Simulation summary

the reaction Al(acac)(CH3)* → Al(CH3)* + acac* on Mo(321), acac: acetylacetonate by optB88-vdW//rev-vdW-DF2 (remark: this method puts whole depositions too far uphill) → reaction energy E_rxn, non-interacting separate adsorbates -0.08 eV
amorphous InGaZnO4, Ga atom (bonded to 5 O; 3.64 Å from the defect) at interstitial H (charge +1; as a hydroxyl; nearest metals Ga at 2.6 Å, In at 2.6 Å, Zn at 2.6 Å, Zn at 2.9 Å and Ga at 3.2 Å) by LAK on r2SCAN geometries (remark: such values missed their lab check; a learned potential made the glass; includes a lasting rearrangement of the glass) → gallium-71 quadrupolar coupling C_Q 18.4 MHz
amorphous SiO2, reaction Si-O + HF → Si-F + H-O of one molecule with one Si-O bond, at one 1.62 Å bond picked as typical, with the attacked Si bonded to 4 O, and the leaving O to 2 Si at an angle of 128° to the bond by transition-state theory on r2SCAN+rVV10 (remark: not checked against measurements; a learned potential made the glass; may be several orders of magnitude too high; no tunnelling or back reaction) → log10 of the reaction rate constant k in s⁻¹ at 25 °C, starting from the molecular precursor state beside the bond -8.0, decadic logarithm of the rate in s⁻¹, normalised per bond, with the dissolved molecules in equilibrium with 1 bar of gas at 25 °C -8.8
monoclinic HfO2 (space group P21/c), Al on Hf's site next to a vacancy of O, charge +2, spin 1/2, on the O site with 3 Hf at a mean 2.08 Å, about C1 symmetry, nucleus: O with 3 Hf at 2.06 to 2.15 Å, 2.73 Å from the atom with the most spin by DD-PBE0 on HSE06 geometries → ¹⁷O isotropic hyperfine coupling constant -6.52 MHz, anisotropic ¹⁷O hyperfine coupling constant b (A∥ = a + 2b) -4.17 MHz, ¹⁷O quadrupolar coupling constant CQ -0.85 MHz, site spin magnetisation (Voronoi-cell integration) 0.022 electrons
CO2 on the (0001) surface of ruthenium by r2SCAN+rVV10//rev-vdW-DF2 (remark: the same calculation in rev-vdW-DF2 missed its lab check) → ΔE_ads (negative for stable adsorption) -0.74 eV, ΔEf (vs. H2O(g), CH4(g), H2(g)) 1.58 eV
a-InGaZnO (In:Ga:Zn = 2:1:1), O atom (bonded to 2 In and 1 Zn; 2.65 Å from the defect) at interstitial H (charge -1; as H on metal; nearest metals Zn at 1.7 Å, Zn at 1.7 Å, In at 2.5 Å, Ga at 3.0 Å and Zn at 3.2 Å) by LAK on r2SCAN geometries (remark: such values missed their lab check; a learned potential made the glass; usually not the lowest form at this charge) → ¹⁷O quadrupolar coupling constant C_Q 2.67 MHz
Si (silicon), F in an interstitial position (F_i), charge -1, no free-carrier scattering, 1e20 defects/cm³, 300 K, relaxation-time approximation by HSE06 (partly with r2SCAN force constants) + T-matrix and Boltzmann transport (remark: the same calculation in r2SCAN missed its lab check on dopants that give free carriers) → frequency below which phonons carry 50% of the heat 1.7 THz, phonon mean free path Λ corresponding to a normalized cumulative thermal conductivity of 50% 1800 nm
adsorbed CH3CH(CH3)NCCH3 on Al/Ni-terminated NiAl(110) by rev-vdW-DF2 → minimum bond length from adsorbed-species carbon to surface nickel 1.92 Å, minimum bond length from adsorbed-species nitrogen to surface aluminum 1.96 Å, longest carbon-carbon bond length in the adsorbate 1.53 Å, longest carbon-nitrogen bond length in the adsorbate 1.48 Å